Computed values

Task: estimate the transition-state theory on r²SCAN+rVV10 result for one triplet O2 molecule in amorphous SiBCN with 8% H (modelled as Si28B24N54C8H10) (remark: not checked against measurements; the glass is a bond-switching model; the search can miss sites where the gas takes an electron or reacts; for the intact gas, which may also react with the glass; may be too low, as a cell with no path isn't counted; uncertain by an order of magnitude or more; a real film may be far more permeable; in some cells another electronic state may be lower, or the gas reacts beyond the saddle, or counted from a lower form of the glass, or the gas is partly an ion, which semilocal DFT favours, or some of the gas's spin passes to the glass).
Answer: decadic logarithm of the gas permeability coefficient in mol/(m s Pa), low-concentration limit, 200 °C, median of 4 model cells -27.0 and decadic logarithm of the gas permeability coefficient in mol/(m s Pa), low-concentration limit, 400 °C, median of 4 model cells -23.5

Q: What does transition-state theory on PBE0-D3(BJ) on r²SCAN+rVV10 geometries give for one Kr atom in densified glassy SiO₂ (remark: not checked against measurements; the glass is a bond-switching model; uncertain by an order of magnitude or more; a real film may be far more permeable)?
A: The decadic logarithm of the gas permeability coefficient in mol/(m s Pa), low-concentration limit, 25 °C, median of 5 model cells is -67.3, the decadic logarithm of the gas permeability coefficient in mol/(m s Pa), low-concentration limit, 200 °C, median of 5 model cells is -47.8, the decadic logarithm of the gas permeability coefficient in mol/(m s Pa), low-concentration limit, 400 °C, median of 5 model cells is -37.9 and the decadic logarithm of the gas permeability coefficient in mol/(m s Pa), low-concentration limit, 900 °C, median of 5 model cells is -27.9.

Task: estimate the transition-state theory on r²SCAN+rVV10 result for one Ar atom in BPSG dielectric containing three boron and two phosphorus atoms per 14 silicon atoms (represented by Si₂₈B₆P₄O₇₅) (at one cell's bottleneck, in a ring of 5 Si, 1 B, 1 P and 7 O atoms, centred 2.24 Å from the nearest atom of the undisturbed glass, closest contact Ar to B 2.65 Å) (remark: not checked against measurements; the glass is a bond-switching model; uncertain by an order of magnitude or more; a real film may be far more permeable).
Answer: log10 of that cell's dilute-gas permeability in mol/(m s Pa) at 25 °C -29.0, log10 of that cell's dilute-gas permeability in mol/(m s Pa) at 200 °C -23.5, log10 of that cell's dilute-gas permeability in mol/(m s Pa) at 400 °C -20.7 and log10 of that cell's dilute-gas permeability in mol/(m s Pa) at 900 °C -17.9

Task: estimate the transition-state theory on rev-vdW-DF2 on r²SCAN+rVV10 geometries result for one N2 molecule in organosilicate glass (SiCOH) with CH2 as a quarter of its bridges (modelled as Si32C16O48H32) (remark: not checked against measurements; the glass is a bond-switching model; uncertain by an order of magnitude or more; a real film may be far more permeable; in some cells the top is approximate, as no saddle converged).
Answer: decadic logarithm of the gas permeability coefficient in mol/(m s Pa), low-concentration limit, 25 °C, median of 5 model cells -27.1, decadic logarithm of the gas permeability coefficient in mol/(m s Pa), low-concentration limit, 200 °C, median of 5 model cells -22.4 and decadic logarithm of the gas permeability coefficient in mol/(m s Pa), low-concentration limit, 400 °C, median of 5 model cells -20.0

Task: estimate the transition-state theory on rev-vdW-DF2 on r²SCAN+rVV10 geometries result for one NH3 molecule in amorphous Si₄O₅N₂ network (remark: not checked against measurements; a learned potential made the glass; uncertain by an order of magnitude or more; a real film may be far more permeable; in some cells a lower path may be missing, or one of the path's saddles is unconfirmed, so the barrier may be too low).
Answer: decadic logarithm of the gas permeability coefficient in mol/(m s Pa), low-concentration limit, 200 °C, median of 5 model cells -27.2, decadic logarithm of the gas permeability coefficient in mol/(m s Pa), low-concentration limit, 400 °C, median of 5 model cells -23.8 and decadic logarithm of the gas permeability coefficient in mol/(m s Pa), low-concentration limit, 900 °C, median of 5 model cells -20.2

Task: estimate the transition-state theory on r²SCAN+rVV10 result for one HF molecule in fluorosilicate glass (SiOF) with 7% F (modelled as Si36F8O68) (at one cell's bottleneck, in a ring of 13 Si and 13 O atoms, centred 2.34 Å from the nearest atom of the undisturbed glass, closest contact H to O 1.80 Å) (remark: not checked against measurements; the glass is a bond-switching model; may hold only below about 10^4 Pa; uncertain by an order of magnitude or more; a real film may be far more permeable).
Answer: log10 of that cell's dilute-gas permeability in mol/(m s Pa) at 25 °C -11.5

Q: What does transition-state theory on r²SCAN+rVV10 give for one Ar atom in amorphous SiN:H network in which H makes up 20% of the atoms (Si₄₄N₆₂H₂₆ cell) (in one cell's bottleneck window, ringed by 9 silicon and 9 nitrogen atoms, centered 1.69 Å from the nearest atom of the unperturbed matrix, closest approach 2.23 Å between argon and hydrogen) (remark: not checked against measurements; the glass is a bond-switching model; uncertain by an order of magnitude or more; a real film may be far more permeable)?
A: The log10 of that cell's dilute-gas permeability in mol/(m s Pa) at 25 °C is -41.4, the log10 of that cell's dilute-gas permeability in mol/(m s Pa) at 200 °C is -31.3 and the log10 of that cell's dilute-gas permeability in mol/(m s Pa) at 400 °C is -26.2.

Task: estimate the transition-state theory on r²SCAN+rVV10 result for one N2 molecule in amorphous HfO₂ network (in the ring of 5 Hf and 5 O forming one cell's limiting constriction, whose centre lies 1.69 Å from the nearest atom of the undistorted network, shortest contact 2.11 Å for N···O) (remark: not checked against measurements; a learned potential made the glass; bonds of the glass change; for the intact gas, which may also react with the glass; a lower path may be missing; uncertain by an order of magnitude or more; a real film may be far more permeable).
Answer: log10 of that cell's dilute-gas permeability in mol/(m s Pa) at 25 °C -96.4, log10 of that cell's dilute-gas permeability in mol/(m s Pa) at 200 °C -66.4 and log10 of that cell's dilute-gas permeability in mol/(m s Pa) at 400 °C -51.2